Simulation summary

## CuZn(110) on top of N-terminated tungsten carbide-type TaN(0001)
r²SCAN+rVV10 results
ideal work of separation: 2.94 J/m2
interfacial work of adhesion (bounded above by 2γ of the metal): 2.94 J/m2
equilibrium wetting angle θ_eq: 35 °
interlayer distance at the interface: 1.60 angstrom

## Pd3B on top of 4H-SiC(000-1)
r2SCAN results
interfacial energy: 1.19 J/m2

## C49-TiSi2 on top of Si(110), with La segregated at the interface
r2SCAN results
interfacial energy: 0.83 J/m2

## amorphous SiO2/largely crystalline HfO2 with an oxide layer of 75% Nb and 25% Sn
r2SCAN results
remark: a learned potential made the glass
ΔV_T: -0.261 V
additional thickness: 3.213 angstrom
formation energy E_f per cation (crystalline oxide reference): 0.179 eV

## Ni3Sn4(20-1) on a LaNbO4(010) substrate
r²SCAN+rVV10 with HSE06 band edges results
remark: this method failed a lab check: a barrier's change between two metals on one substrate
n-type barrier height: 0.92 eV
p-type barrier height: 4.34 eV

## GaAs/AlAs0.375P0.625 heterojunction, coherently strained to (001)-oriented GaAs
HSE06 + spin-orbit coupling results
barrier height for electrons going from GaAs to AlAs0.375P0.625: -0.186 eV
barrier height for holes going from GaAs to AlAs0.375P0.625: 0.778 eV
calculated bandgap of GaAs: 1.304 eV
calculated bandgap of AlAs0.375P0.625: 1.895 eV

## film of ScAl3(110) on Zn2SnO4(001) [spinel (100)]
r²SCAN+rVV10 results
remark: this method failed a lab check: work of separation
ideal work of separation: 3.02 J/m2

## film of MoC(11-20) on LiNbO2(0001)
r²SCAN+rVV10 results
shortest distance across the interface: 2.26 angstrom
interface dipole potential step ΔV: 2.93 eV

## Sb(0001) on top of LaGaO3(100)
r²SCAN+rVV10 results
interlayer distance at the interface: 2.54 angstrom

## MgCl2(0001)/hexagonal MoS2(0001)
r²SCAN+rVV10 with HSE06 band edges results
barrier height for holes going from MgCl2 to MoS2: -3.28 eV
barrier height for electrons going from MoS2 to MgCl2: 2.28 eV

## Y2Si2O7(010)/AgInO2(01-12)
r²SCAN+rVV10 with HSE06 band edges results
barrier height for holes going from Y2Si2O7 to AgInO2: -0.92 eV
barrier height for electrons going from AgInO2 to Y2Si2O7: 4.08 eV

## Pm-3m LaCd(100) on P4/mmm MnAl(001)
r²SCAN+rVV10 results
ideal work of separation: 2.52 J/m2
shortest distance across the interface: 2.78 angstrom
work function difference (LaCd minus MnAl): 0.07 eV

## Rh(110) on a Te(10-10) substrate
r²SCAN+rVV10 with HSE06 band edges results
remark: this method failed a lab check: a barrier's change between two metals on one substrate
n-type barrier height: 0.19 eV
p-type barrier height: 0.22 eV

## In0.4375Ga0.5625P/Al0.8125Ga0.1875As heterojunction, coherently strained to (001)-oriented GaAs
HSE06 + spin-orbit coupling results
barrier height for electrons going from In0.4375Ga0.5625P to Al0.8125Ga0.1875As: 0.022 eV
barrier height for holes going from In0.4375Ga0.5625P to Al0.8125Ga0.1875As: -0.010 eV
calculated bandgap of In0.4375Ga0.5625P: 1.955 eV
calculated bandgap of Al0.8125Ga0.1875As: 1.967 eV

## Ru(0001) on YF3(001) (β-YF3 structure)
r²SCAN+rVV10 results
remark: this method failed a lab check: a work of adhesion's change between two substrates
ideal work of separation: 0.82 J/m2
interfacial work of adhesion (bounded above by 2γ of the metal): 0.82 J/m2
equilibrium wetting angle θ_eq: 138 °

## Os(0001) on top of GaN(10−10)
r²SCAN+rVV10 results
interlayer distance at the interface: 1.96 angstrom

## Al_Si substitutional impurity at the TiN(111)∥Si(111) interface, 1.95×10¹⁴ per cm²
HSE06 results
remark: a lone dopant may differ; an idealized interface; the same calculation in r2SCAN failed its lab check
ΔSBH for electrons (doped − undoped): 0.13 eV

## film of trigonal SiO2(10-10) on Pd(111)
r²SCAN+rVV10 results
remark: an idealized interface; this method failed its lab check
inverse areal capacitance of the interface with ions free to relax: -2.4 m²/F
added EOT (electronic + ionic response): -0.8 angstrom

## a-Si0.7Ca0.3O1.7 on top of GaAs
r2SCAN results
remark: a learned potential made the glass; this method failed its lab check
insulator mass density ρ: 2.400 g cm⁻³
optical dielectric constant of the insulator: 2.329

## film of tetragonal GeO2(100) on BeSe(110)
r²SCAN+rVV10 results
ideal work of separation: 0.93 J/m2
shortest distance across the interface: 1.50 angstrom
interface dipole potential step ΔV: 0.02 eV

## MgIr2 on top of AlN(10-10)
r²SCAN with HSE06 band edges results
remark: this method failed its lab check
n-type barrier height: 3.17 eV
p-type barrier height: 2.44 eV

## ZrN on top of H-terminated diamond(001)
r2SCAN results
interfacial energy: 1.55 J/m2

## P4/mmm MnPt(001) on P-3m1 NiTe2(0001)
r²SCAN+rVV10 results
shortest distance across the interface: 2.59 angstrom

## CuInSe2(110)/BeTe(110)
r²SCAN+rVV10 with dielectric-dependent hybrid r²SCAN band edges results
barrier height for holes going from CuInSe2 to BeTe: 0.04 eV